compound	case	theory	remark	result
Ga vacancy with 2 added H near the amorphous SiO₂/amorphous InGaZnO₄ interface	a-InGaZnO₄ side of interface 1, d = 2.6 Å	HISS	one site in one model; includes a wider rearrangement of the stack; an unsure charge correction; the same calculation in HSE06 missed its lab check	ε(+4/+1) − E_VBM, a-InGaZnO₄ 1.08 eV
O vacancy with added H and F near the a-Al₂O₃/a-InGaZnO₄ interface	a-InGaZnO₄ side of interface 2, d = 0.7 Å	HSE06	one site in one model; one charge is only metastable; the glass itself may hold the carrier; an unsure charge correction; this method missed its lab check	ε(+2/0) − E_VBM, a-InGaZnO₄ 3.54 eV